Calculated properties

When the [1-210]-oriented step edge, as found on vicinal surfaces inclined toward (10-10), on the (10-11) face of Ru (ruthenium metal) in #194 (unreconstructed, terrace ending in a close pair of planes, one layer high, from the vicinal (40-43) surface with terraces 18.2 Å wide, second lowest-energy edge termination in PBEsol, whose least coordinated atom is Ru with 6 neighbours, mean over the Ru atoms with 9 neighbours within 3.15 Å) is calculated with PBEsol, the displacement Δz from the ideal bulk site along the outward normal of the vicinal surface is -0.06 Å, the average bond length change relative to bulk is -1.1 % and the occupied d-band center relative to the Fermi level is -2.75 eV.

When the product complex of the gas-phase oxygen transfer RhCl(PF3) + N2O → RhOCl(PF3) + N2 (triplet) is calculated with ωB97M-V//ωB97X-D3(BJ) (remark: not checked against measurements), the relative enthalpy at 298 K (vs. separated reactants) is -185.0 kJ mol⁻¹.

We ran B2GP-PLYP-D3(BJ)//ωB97X-D3(BJ) on the gas-phase ion-pair formation e⁻ + MoCl(NMe2) → Mo(NMe2)⁺ + Cl⁻ + e⁻ (remark: not checked against measurements) and found that its reaction threshold energy from thermochemistry at 0 K is 7.29 eV.

We ran PBEsol + a Boltzmann-Landauer line model on a polycrystalline CsCl-prototype RuAl wire with a 1-nm nonconductive liner (trench twice as deep as wide, 295 K, diffuse walls, no grain boundaries) (remark: not checked against measurements; some of the line model's inputs missed their lab checks) and found that its resistance per length, 12 nm wide trench is 449 Ω/μm.

We ran r2SCAN on a Ga atom (bonded to 4 O at 1.79 to 1.87 Å) (the lower in coupling of 2 such) in amorphous phase of In-Ga-Zn-O with 2:1:2 cation stoichiometry (defect-free, quenched sample 4) (remark: such values missed their lab check; a learned potential made the glass) and found that its C_Q (e²qQ/h) of ⁷¹Ga is -21.2 MHz and its η (EFG) is 0.02.

We ran scalar-relativistic r2SCAN on an isolated neutral O–Xe atom pair (lowest electronic state found, the interaction energy over the bare nuclei's repulsion) (remark: not checked against measurements) and found that its φ(r = 0.2 Å) is 0.254, its φ(r = 0.25 Å) is 0.196, its φ(r = 0.3 Å) is 0.155, its φ(r = 0.35 Å) is 0.126, its φ(r = 0.4 Å) is 0.104 and its φ(r = 0.45 Å) is 0.0849.

We ran CCSD(T)//ωB97X-D3(BJ) on gas-phase HI activation by PtCl2(CO)2 through oxidative addition to yield PtHCl2I(CO)2 (remark: the same calculation in ωB97M-V missed its lab check on activation energies; its basis overbinds saddles with such heavy atoms, so the barrier is probably too low) and found that its ΔH‡(298 K) relative to separated reactants on the singlet surface is 106.2 kJ mol⁻¹.

When the ZrSi2(021) slab with one Al atom substituted at the Zr site 4.3 Å below its Si-terminated surface (axes c < a < b) is calculated with BEEF-vdW on rescaled rev-vdW-DF2 geometries (remark: the same calculation in rev-vdW-DF2 missed its lab check on pure metals), the Al_Zr defect formation energy with chemical potentials from solid Al and solid Zr is 3.92 eV.

When a Ga atom (neighbours O at 1.79, 1.84, 1.85 and 1.92 Å; nearest metal In at 3.00 Å) in amorphous In-Ga-Zn oxide (In:Ga:Zn = 4:1:1) (defect-free, quenched sample 2) is calculated with LAK ΔSCF on r2SCAN geometries (remark: not checked against measurements; a learned potential made the glass), the Ga 2p binding energy relative to the average for gallium in the defect-free film is -0.14 eV.

When one Ne atom in amorphous SiO2 with one OH group to six Si (modelled as Si36O75H6) is calculated with rev-vdW-DF2 on r2SCAN+rVV10 geometries (remark: not checked against measurements; the glass is a bond-switching model), the insertion energy at the most favorable site (from the gas phase, negative when bound, median across 5 cells) is -0.11 eV.

We ran r2SCAN on a Zn atom (bonded to 4 O at 1.93 to 1.96 Å) in amorphous InGaZnO4 (defect-free, quenched sample 5) (remark: such values missed their lab check; a learned potential made the glass) and found that its ⁶⁷Zn quadrupole coupling C_Q (eQV_zz/h) is -13.5 MHz and its η (EFG) is 0.57.

We ran LC-ωPBE-D3(BJ)/SMD//B3LYP-D4 on the CH3C(O)OOH + GeF2(GeH3)2 reaction yielding CH3COOH + GeF2(GeH3)(OGeH3) in water (undissociated molecules at 1 mol/L in pure water, no explicit solvent) (remark: checked against only a few measurements) and found that its ΔG at 25 °C is -379.4 kJ mol⁻¹.

We ran rev-vdW-DF2 on CH3CNCH2 on Ni-terminated delta-Ni2Si(100) (axes b < a < c) (remark: this method missed its lab check) and found that its formation energy taking CH4(g), NH3(g) and H2(g) as reference states is 3.19 eV.

When Y-doped antipolar orthorhombic Pbca Hf0.5Zr0.5O2 with 6.25% Y on the cation sites and 1.56% charge-compensating O vacancies on the O sites (clamped to the polar phase's (001) plane at +2% biaxial strain, in its own lowest orientation, one quasi-random Hf15Zr15Y2O63 cell) is calculated with HSE06 on r2SCAN+rVV10 geometries (remark: not checked against measurements), the relative energy with respect to the ferroelectric Pca2_1 film is -11.5 meV per formula unit.

We ran ωB97X-D3(BJ) on the gas-phase ligand exchange Ir(MeCp)(cod) + AlH3 → IrH(cod) + AlH2(MeCp) (cod: 1,5-cyclooctadiene) and found that its bond length r(Ir–C) (reactant 1, reacting bond) is 2.20 Å, its MBO(Ir–C) for the reacting bond in the first reactant is 1.95, its net charge on the Ir atom in reactant 1 by Hirshfeld partitioning is 0.19 e, its length of the aluminum–hydrogen bond that reacts in the second reactant is 1.59 Å, its Al-H Mayer BO (reacting bond, reactant 2) is 0.95 and its q_Hirshfeld(Al) in reactant 2 is 0.49 e.

We ran B3LYP-D4/C-PCM with no outer waters on the aqueous species Ni(NH3)4(H2O)2²⁺ (octahedral, triplet) and found that its distance from the most positive H to its bonded O atom is 0.971 Å, its vibrational ZPE is 529.1 kJ mol⁻¹ and its ligancy of Ni is 6.

We ran r2SCAN ΔSCF on r2SCAN+rVV10 geometries on an O atom (bonded to Mo) of intact adsorbed MoO2Cl2 on bare Ge(100), with buckled dimers (p(2×2)) (coverage 0.78 per nm²) (remark: not checked against measurements) and found that its initial-state term of ΔE_B(O 1s) relative to O attached to Mo in MoO2Cl2 gas is -0.15 eV.

When gaseous RuCpEt⁺ (cation of: (cyclopentadienyl)(ethyl)ruthenium) is calculated with ωB97M-V//ωB97X-D3(BJ), the ground-state spin multiplicity (2S + 1) is 2.

We ran transition-state theory on ωB97M-V//r2SCAN+rVV10 with a CCSD(T) cluster correction on the etch step (*Si)SiCl3 → *SiCl + SiCl2(g) (SiCl2 leaving; once the site has reacted with 2 Cl2) on mono-Cl-terminated Si(100)-(2×1) (one Cl bonded to each dimer atom) (1.18 nm² cell) (remark: r2SCAN+rVV10 missed its lab check on barriers; includes the strain of a crowded layer) and found that its log10(k/s⁻¹) for barrier crossing at 25 °C is -5.4, its log10(k/s⁻¹) for barrier crossing at 250 °C is 2.5 and its log10(k/s⁻¹) for barrier crossing at 600 °C is 6.7.

When the dissociation of Ta(NH2)I* into Ta(NH2)* and I* on N-terminated ε-TaN(10-11) is calculated with harmonic transition-state theory on rev-vdW-DF2 (remark: this method missed its lab check on barriers), the log10 of the forward rate coefficient in s⁻¹ at 200 °C is 11.4, the log10 of the forward rate coefficient in s⁻¹ at 300 °C is 11.6, the log10 of the forward rate coefficient in s⁻¹ at 400 °C is 11.7 and the log10 k_b (s⁻¹ per site, unit coverages) at 300 °C is 11.6.

When Mo–ring bond cleavage in Mo(cyclo[CCHCHCHCH])(CH2CHCH2)(CO)2* on Mo(110) to give adsorbed Mo(CH2CHCH2)(CO)2 and adsorbed cyclo[CCHCHCHCH] is calculated with RPBE//rev-vdW-DF2 (remark: this method puts whole depositions too far uphill), the reaction energy for separately adsorbed reactants and products is -0.09 eV.

We ran scalar-relativistic r2SCAN on an isolated neutral Mo–Hf atom pair (lowest electronic state found, the interaction energy over the bare nuclei's repulsion) (remark: not checked against measurements) and found that its φ(r = 0.35 Å) is 0.0814, its φ(r = 0.4 Å) is 0.0637, its φ(r = 0.45 Å) is 0.0502, its φ(r = 0.5 Å) is 0.0393, its φ(r = 0.6 Å) is 0.0246 and its φ(r = 0.7 Å) is 0.0162.

When Si:Al (Fd-3m, 3.12 at.% substitutional, N_Al = 1.5×10²¹ cm⁻³) (periodic array of neutral dopants, at the undoped r2SCAN lattice, no spin-orbit coupling) is calculated with HSE06 on r2SCAN geometries (remark: this method missed its lab check), the calculated energy gap change of the dopant-free host with an equal number of holes in a homogeneous neutralizing background is 0.004 eV, the optical effective mass of the undoped host with the same number of holes in a jellium background is 0.393 m0 and the unscreened Drude plasma frequency of the pure host with equivalent jellium-compensated hole doping is 2.33 eV.

We ran HISS on a regular As-As bond with added 2 H near the interface of Al2O3 on As-terminated In0.5Ga0.5As(001) (1.2 Å into the In0.5Ga0.5As from interface 1, the upper As-terminated (001) face of In0.5Ga0.5As against Al2O3) (remark: one site in one model; shallow levels aren't counted; includes a wider rearrangement of the stack) and found that its stable charge state at the VBM of In0.5Ga0.5As is 2 e and its favored charge state under n-type-limit conditions, E_F = E_C of In0.5Ga0.5As is 0.00 e.